First-principles data

Crystal  Space group  System  Theory  Result
Y2ZnAl  Fm-3m  -  DFT-PBEsol  formation energy from the elements -0.41 eV atom⁻¹
intermetallic Zr3AgZn2  P4/mmm  +1.6% (001) biaxial strain, out-of-plane dimension fixed  DFT-HSE06  calculated bandgap energy 0.00 eV
intermetallic TiRu5Al4  P4/mmm  -  DFT-HSE06  density of electronic states g(E) within roughly 0.2 eV on either side of the Fermi level 0.541 states/eV per atom
RbGeP  R3m  -  DFT-PBEsol  lowest zone-centre optic mode frequency (negative when imaginary) 73.39 cm-1
CuBiOTe  P4/nmm  -  PET-MAD-S 1.6 (machine-learned potential)  average volume per atom 19.6 Å^3/atom
B4Al2PSb5  P3m1  -  DFT-r2SCAN  formation energy from the elements 0.17 eV atom⁻¹
RbNaAu4P2 (rubidium sodium gold phosphide)  I-4  -  DFT-HSE06  calculated minimum direct band gap 0.898 eV
RbAuICl  R3m  -  DFT-PBEsol  lowest zone-centre optic mode frequency (negative when imaginary) 46.88 cm-1; ⟨ε∞⟩ 2.559; long-wavelength index of refraction (isotropic average) 1.600; refractive index difference ne − no 0.292
GeSbAs2  Cm  -  DFT-r2SCAN  density of electronic states g(E) within roughly 0.2 eV on either side of the Fermi level 0.292 states/eV per atom; average electron speed at the Fermi level 8.031 10⁵ m/s
intermetallic PdLiIn2  Fm-3m  -  DFT-r2SCAN  lowest zone-centre optic mode frequency (negative when imaginary) 118.8 cm-1
intermetallic Zr4Mo4Al3Ga  Amm2  +2.4% (001) biaxial strain, out-of-plane dimension fixed  PET-OMat-S (machine-learned potential)  strain energy 19.65 meV per atom; avg. in-plane stress (+ = tension) 6.850 GPa
Mg2SnSiO6  R3  -  DFT-PBEsol  vL (polycrystal) 7.833 km s⁻¹; transverse elastic wave velocity in the polycrystal 4.473 km s⁻¹; Debye temperature (elastic) 686.9 K
intermetallic BaPdLiGa  R3m  constrained to the BaPdCuGa lattice  PET-OMat-S (machine-learned potential)  lowest zone-centre optic mode frequency (negative when imaginary) 45.08 cm-1
intermetallic Mg6La4CdAg  Fmm2  -  DFT-r2SCAN  lowest zone-centre optic mode frequency (negative when imaginary) 31.71 cm-1
In4GaAs3Sb2  R3m  +1% biaxial strain in the (11-20) plane  SOGGA  average volume per atom 29.7 Å^3/atom
Ba6Te2S3Se  C2  -  DFT (LDA)  reciprocal of the direction-averaged inverse hole effective mass 0.479 mₑ